First-principles data

When a t-Hf0.5Zr0.5O2 (101) slab in vacuum (P42/nmc, 3 cation layers) (orientation referred to a 3.6 Å × 3.6 Å × 5.2 Å cell, cation planes alternately Hf and Zr, 4 surface O per 45 Å² on each face replaced with 2 F apiece) is calculated with one-shot HSE06 on r2SCAN+rVV10 orbitals and geometries (remark: not checked against measurements; the film left that phase as it relaxed, and what it became depends on the search; the phase may yet survive in DFT), the surface excess energy per unit area, averaged over the top and bottom surfaces and referenced to the crystal and free HF and H2O at 0 K is -0.901 J m⁻², the energy measured from bulk monoclinic (P21/c) and reservoirs of free HF and H2O at 0 K is -296.6 meV per cation and the substitution energy per O replaced with 2 F, relative to the clean slab, with HF as reactant and H2O as by-product (negative if exothermic) is -1.457 eV. When a vacuum-separated HfO2 (011) slab containing 8 cation planes and constructed from the non-centrosymmetric orthorhombic structure (space group Pca2_1) (polar axis ∥ c, biaxial strain ε = +1.5%, uncapped) is calculated with PBEsol on r2SCAN+rVV10 geometries (remark: not checked against measurements; includes the effect of the field from its faces' net charge; it may have no barrier to the lower form; only metastable), the surface excess energy per unit area, averaged over both sides and referenced to the equally strained crystal is 1.695 J m⁻² and the excess energy over the strain-free bulk monoclinic polymorph (P21/c) is 582.9 meV per cation.